the (101) SrLaFeMoO₆ surface [P2₁] was studied in RPBE, where its adsorption energy of whole CO2 in RPBE equals -0.66 eV.
Within RPBE, the (114) LaPd₆Sn surface [P4/mmm] is found to have an adsorption energy of whole CO2 in RPBE of -0.70 eV.
Within RPBE, the (11-20) Chevrel-phase TmMo₆S₈ surface is found to have an adsorption energy of whole CO2 in RPBE of -0.09 eV.